Formula	Case	Method	Remark	Result
junction between In0.5625Al0.4375As0.1875Sb0.8125 and GaSb grown on GaSb(001)	-	HSE06 + spin-orbit coupling	-	conduction band offset (GaSb relative to In0.5625Al0.4375As0.1875Sb0.8125) -0.115 eV; valence band offset (In0.5625Al0.4375As0.1875Sb0.8125 relative to GaSb) -0.158 eV; calculated bandgap of In0.5625Al0.4375As0.1875Sb0.8125 0.862 eV; calculated bandgap of GaSb 0.589 eV
rhombohedral BaTiO3 (11-20)/LaTaO4 (100) interface	-	r2SCAN+rVV10 with HSE06 band edges	-	valence band offset (BaTiO3 relative to LaTaO4) 0.07 eV; conduction band offset (BaTiO3 relative to LaTaO4) -1.26 eV
CdCr gate on a-ZrO2	-	r2SCAN	a learned potential made the glass; this method failed a lab check: effective work function on HfO₂	effective workfunction Φ_eff 3.870 eV
Ga2AsP (100) [zincblende (110)]/BAs (110) interface	-	r2SCAN+rVV10 with HSE06 band edges	-	valence band offset (Ga2AsP relative to BAs) -0.40 eV; conduction band offset (Ga2AsP relative to BAs) -0.40 eV
monoclinic HfZrO4 (001) [ferroelectric hafnia (100)] grown on SrSe (100)	-	r2SCAN+rVV10	-	work of separation per unit area 0.79 J m-2; minimum interfacial distance 2.43 Å; dipole-induced potential shift at the interface 1.09 eV
Ti3Ge (100) grown on SmRh (110)	-	r2SCAN+rVV10	-	work of separation per unit area 3.00 J m-2; minimum interfacial distance 2.48 Å; interfacial contact potential 0.42 eV
MoN (11-20) grown on PtCoO2 (0001)	-	r2SCAN+rVV10	-	work of separation per unit area 5.33 J m-2; minimum interfacial distance 2.05 Å; interfacial contact potential -1.16 eV
BaS3 (001) grown on PbF4 (001)	-	r2SCAN+rVV10	-	work of separation per unit area 1.52 J m-2; minimum interfacial distance 2.40 Å; dipole-induced potential shift at the interface -2.71 eV
Ni(001) on Si2N2O(010) (sinoite structure)	-	r2SCAN+rVV10	this method failed its lab check	interface separation energy 2.62 J m-2; work of adhesion (limited to the metal's work of cohesion) 2.62 J m-2; equilibrium wetting angle θeq 96 deg
HfSi (110) grown on CoSi2 (110)	-	r2SCAN+rVV10	-	work of separation per unit area 3.28 J m-2; minimum interfacial distance 2.18 Å; interfacial contact potential -1.21 eV
Ni(111) on WO3(−101) (monoclinic tungsten trioxide structure)	-	r2SCAN+rVV10	-	interfacial distance 1.33 Å
interface between LaGe and diamond (001)	-	r2SCAN with HSE06 band edges	this method failed its lab check	n-type SBH 4.61 eV; p-type SBH 0.69 eV
Pd3Sn (110) deposited on ZnAl2O4 (110)	-	r2SCAN+rVV10 with HSE06 band edges	this method failed a lab check: a barrier's change between two metals on one substrate	n-type SBH 2.53 eV; p-type SBH 3.51 eV
substitutional As on the Ge site at the GeO2/Ge(001) interface	sheet concentration of 1.55×10¹⁴ atoms/cm²	r2SCAN	a nearly equal site gives another shift; includes band bending; an idealized interface; this method failed its lab check	dopant-induced potential step at the GeO2/Ge interface (positive when GeO2 bands rise relative to Ge) -0.23 eV
ErNiSb (110)/BP (110) interface	-	r2SCAN+rVV10 with HSE06 band edges	4f levels left out	valence band offset (ErNiSb relative to BP) 0.43 eV; conduction band offset (ErNiSb relative to BP) -1.13 eV
VSe2/single-layer BiOBr	-	r2SCAN+rVV10 with HSE06 band edges	this method failed a lab check: a barrier's change between two contacts, against spectra	p-type SBH 2.776 eV
N-terminated ε-TaN-type TaN (11−21)–CuPd (110) interface	-	r2SCAN+rVV10	-	interface separation energy 2.82 J m-2; work of adhesion (limited to the metal's work of cohesion) 2.82 J m-2; equilibrium wetting angle θeq 64 deg; interfacial distance 1.60 Å
Ta(110) on TaN(10−11) (ε-TaN structure)	-	r2SCAN+rVV10	-	interfacial distance 1.43 Å
AlAs0.25Sb0.75/GaSb on GaSb(001)	-	HSE06 + spin-orbit coupling	-	conduction band offset (GaSb relative to AlAs0.25Sb0.75) -0.249 eV; valence band offset (AlAs0.25Sb0.75 relative to GaSb) -0.542 eV; calculated bandgap of AlAs0.25Sb0.75 1.380 eV; calculated bandgap of GaSb 0.589 eV
Mo0.5W0.5Te2 on PtSeS	-	r2SCAN+rVV10	-	binding energy per unit area 16.10 meV Å⁻²; interlayer distance 3.568 Å; interface dipole (ID) -0.223 eV
interface between TaIr3 and AlGaN2 (000-1)	-	r2SCAN with HSE06 band edges	this method failed its lab check	n-type SBH 2.96 eV; p-type SBH 1.22 eV
Hf (10-10) grown on ZnWO4 (010)	-	r2SCAN+rVV10	this method failed a lab check: work of separation	work of separation per unit area 2.56 J m-2
TiTe2/single-layer GeS	-	r2SCAN+rVV10 with HSE06 band edges	this method failed a lab check: a barrier's change between two contacts, against spectra	n-type SBH 1.778 eV; p-type SBH 0.622 eV
junction between GaAs0.625P0.25Sb0.125 and In0.3125Al0.6875P0.875Sb0.125 grown on GaAs(001)	-	HSE06 + spin-orbit coupling	-	conduction band offset (In0.3125Al0.6875P0.875Sb0.125 relative to GaAs0.625P0.25Sb0.125) -0.049 eV; valence band offset (GaAs0.625P0.25Sb0.125 relative to In0.3125Al0.6875P0.875Sb0.125) 0.491 eV; calculated bandgap of GaAs0.625P0.25Sb0.125 1.327 eV; calculated bandgap of In0.3125Al0.6875P0.875Sb0.125 1.769 eV